First-principles data

a free-standing (101) film of 12 cation layers cut from polar orthorhombic (Pca21) Hf0.5Zr0.5O2, polar axis c, Hf and Zr in alternate planes, with 1 × (OH⁻ added on the positive face and H⁺ added on the negative face) per 37 Å² cell by one-shot HSE06 on r2SCAN+rVV10 orbitals and geometries (remark: not checked against measurements; sensitive to the arrangement of H; the k-mesh can miss a band edge) => electron affinity from the bulk CBM at the positive polar surface 1.36 eV, E_vac − E_CBM(bulk) at the negative polar face 0.94 eV
polar o-phase (Pca21) HfO2 (111) film with 3 layers of metal ions and vacuum on both sides, P ∥ c, OH⁻(ads) on the P+ face and H⁺(ads) on the P− face, 1 of each per 45 Å² cell by r2SCAN+rVV10 (remark: not checked against measurements; sensitive to the arrangement of H; the k-mesh can miss a band edge) => electron affinity from the bulk CBM at the positive polar surface 2.06 eV, E_vac − E_CBM(bulk) at the negative polar face 1.67 eV
polar o-phase (Pca21) ZrO2 (110) film with 6 layers of metal ions and vacuum on both sides, polar axis [001], no adsorbates by one-shot HSE06 on r2SCAN+rVV10 orbitals and geometries (remark: not checked against measurements; the k-mesh can miss a band edge) => bulk-referenced electron affinity (average of the two surfaces) 1.25 eV